Calculated properties

* α-quartz SiO2(10-10) bearing 7.6 vicinal Si-OH per nm², surface O atom (bonded to Si, and to In of the adsorbate; accepting an H bond from O; 0.3 Å below the adsorbate-free surface's top heavy atom) beside the adsorbed product of the step O-H* + InMe3 → O-InMe2* + CH4, coverage 0.76 per nm²: PBEsol ΔSCF on r2SCAN+rVV10 geometries (remark: its lab check passed, but had no case like this; the product may have lower forms) BE(O 1s) relative to E_vac of the surface prior to adsorption (single-line experimental calibration) 536.52 eV, O 1s chemical shift referenced to the substrate's own O 1s line -1.56 eV
* non-crystalline Al2O3 carrying 7.2 OH per nm² of surface, O atom (bonded to H and P; accepting an H bond from O, donating an H bond to O) of intact adsorbed BuPO3H2, coverage 0.45 per nm²: HSE06 ΔSCF on r2SCAN+rVV10 geometries (remark: its lab check passed, but had no case like this; one small patch, and a learned potential made the glass; the surface is metastable, as it has a lower form) BE(O 1s) relative to E_vac of the surface prior to adsorption (single-line experimental calibration) 538.42 eV, O 1s chemical shift referenced to the substrate's own O 1s line 2.43 eV
* fluorinated monoclinic HfO2(001) surface with 7.6 bridging F atoms per nm², O atom (bonded to O and 2 Hf of the surface) of adsorbed atomic O, coverage 0.95 per nm²: HSE06 ΔSCF on r2SCAN+rVV10 geometries (remark: its lab check passed, but had no case like this; one of several forms of this termination; the surface is metastable, as it has a lower form; less sure, as electrons probably drifted into a level that the hole pulls down) BE(O 1s) relative to E_vac of the surface prior to adsorption (single-line experimental calibration) 538.33 eV, O 1s chemical shift referenced to the substrate's own O 1s line 1.85 eV
* surface-hydroxylated anatase TiO2(001) (4.7 OH_t/nm²), surface O atom (bonded to Ti, and to Ti of the adsorbate; level with the adsorbate-free surface's top heavy atom) beside the adsorbed product of the step O-H* + TiF4 → O-TiF3* + HF, coverage 0.78 per nm²: PBEsol ΔSCF on r2SCAN+rVV10 geometries (remark: its lab check passed, but had no case like this; the real surface's full reconstruction is left out; the product may have lower forms) BE(O 1s) relative to E_vac of the surface prior to adsorption (single-line experimental calibration) 535.83 eV, O 1s chemical shift referenced to the substrate's own O 1s line 0.14 eV
* clean m-ZrO2(-111), O atom (bonded to H and C, and to Zr of the surface; donating an H bond to O) of intact adsorbed CF3COOH, coverage 0.75 per nm²: PBEsol ΔSCF on r2SCAN+rVV10 geometries (remark: its lab check passed, but had no case like this; at best metastable, as a reacted form is lower; a bond of the surface opens) BE(O 1s) relative to E_vac of the surface prior to adsorption (single-line experimental calibration) 537.95 eV, O 1s chemical shift referenced to the substrate's own O 1s line 2.61 eV
* hydroxylated wurtzite ZnO(10-10) with 3.0 on-top OH, 3.0 μ-OH and 3.0 H2O per square nanometre, surface O atom (bonded to H and Zn, and to Al of the adsorbate; donating an H bond to O; 0.1 Å above the adsorbate-free surface's top heavy atom) beside the adsorbed product of the step O-H* + AlCl3 → O-AlCl2* + HCl, coverage 0.75 per nm²: PBEsol ΔSCF on r2SCAN+rVV10 geometries (remark: its lab check passed, but had no case like this; the product may have lower forms) BE(O 1s) relative to E_vac of the surface prior to adsorption (single-line experimental calibration) 536.26 eV, O 1s chemical shift referenced to the substrate's own O 1s line 1.22 eV
* W(110) surface with a 1/2 ML (2×1) oxygen overlayer in threefold sites, surface O atom (bonded to 2 W, and to Mo of the adsorbate; 0.4 Å above the adsorbate-free surface's top heavy atom) beside reacted MoF6 (split into F5Mo (on O and W) and F (on W)), coverage 0.88 per nm²: r2SCAN ΔSCF on r2SCAN+rVV10 geometries (remark: its lab check passed, but had no case like this; other products may be lower) binding energy of the O 1s photoemission line (zero at the Fermi level, calibrated using one measured line) 530.92 eV
* hexagonal La2O3(0001) hydroxylated to 10.0 OH groups/nm², surface O atom (bonded to 3 La, and to Hf of the adsorbate; 0.7 Å below the adsorbate-free surface's top heavy atom) beside intact adsorbed HfCl4, coverage 0.83 per nm²: r2SCAN ΔSCF on r2SCAN+rVV10 geometries (remark: its lab check passed, but had no case like this; one of several forms of this termination; the surface is metastable, as it has a lower form; a bond of the surface opens; a little less sure, as it converged slowly) BE(O 1s) relative to E_vac of the surface prior to adsorption (single-line experimental calibration) 533.14 eV